At the GFN1-xTB (tight binding) level, the point defect Bi$_{Ge}$ in GeSi$_4$C [No. 156] (on 1 of 4 sublattice sites) shows an average DOS within approximately ±0.4 eV of the Fermi level of 0.187 states/eV per atom. At the PBE level, the neutral point defect Vac$_{N}$ (site 2 of 2) in delta-molybdenum mononitride [No. 186] (simulation box of 32 atoms) shows an average DOS within approximately ±0.4 eV of the Fermi level of 0.448 states/eV per atom. According to PBEsol, Pd$_2$SiGe [No. 26] has an average DOS within approximately ±0.4 eV of the Fermi level of 0.268 states/eV per atom and an excess enthalpy over a mechanical mixture of Pnma PdSi and Pnma PdGe of 13.18 meV per atom. At the PBEsol level, Be$_9$Mg$_2$Ga intermetallic [No. 189] shows an average DOS within approximately ±0.4 eV of the Fermi level of 0.176 states/eV per atom, a polycrystalline shear modulus in the Voigt-Reuss-Hill approximation of 60.51 GPa, a Young's modulus (Voigt–Reuss–Hill average) of 146.4 GPa and a highest Gamma-point phonon wavenumber of the calculated cell of 612.5 cm^-1. According to PBE, the point defect S$_{N}$ (next to 4 Mo and 2 W) in WMoN$_2$ (tungsten molybdenum nitride) [No. 25] (12.5% S-doped) has an average DOS within approximately ±0.4 eV of the Fermi level of 0.558 states/eV per atom. According to r2SCAN, Bi$_2$P$_2$Te$_3$ [No. 12] has an average DOS within approximately ±0.4 eV of the Fermi level of 0.284 states/eV per atom. According to PBEsol, the point defect W$_{Mo}$ in molybdenum (on 1 of 32 sublattice sites) has an average DOS within approximately ±0.4 eV of the Fermi level of 0.634 states/eV per atom. According to PBEsol, Nb substituting for Mo (site 3 of 3) in Ta3Mo3Al2C4 [P3m1] (11.1% Nb) has an average DOS within approximately ±0.4 eV of the Fermi level of 0.423 states/eV per atom. According to rev-vdW-DF2, rhombohedral antimony [No. 166] has an average DOS within approximately ±0.4 eV of the Fermi level of 0.196 states/eV per atom. At the PBE level, Sb substituting for Ge (site 2 of 3) in Ge7Si [R3] (7.14% Sb) shows an average DOS within approximately ±0.4 eV of the Fermi level of 0.297 states/eV per atom. According to WC, γ-MoC [P-6m2] has an average DOS within approximately ±0.4 eV of the Fermi level of 0.229 states/eV per atom. At the r2SCAN level, WTaS$_2$Se$_2$ [No. 187] shows an average DOS within approximately ±0.4 eV of the Fermi level of 0.338 states/eV per atom. According to PBE, a neutral C vacancy in In2CO [R3m] (28-atom cell) has an average DOS within approximately ±0.4 eV of the Fermi level of 0.155 states/eV per atom. According to PBEsol, HfTi2NbN4 [P-1] has an average DOS within approximately ±0.4 eV of the Fermi level of 0.387 states/eV per atom. According to SCAN, a neutral Al-on-Rh antisite in Rh3Al [P63/mmc] (24-atom cell) has an average DOS within approximately ±0.4 eV of the Fermi level of 0.837 states/eV per atom. According to PBEsol, S substituting for Cl in a sheet of ZrCl (12.5% S) has an average DOS within approximately ±0.4 eV of the Fermi level of 0.233 states/eV per atom.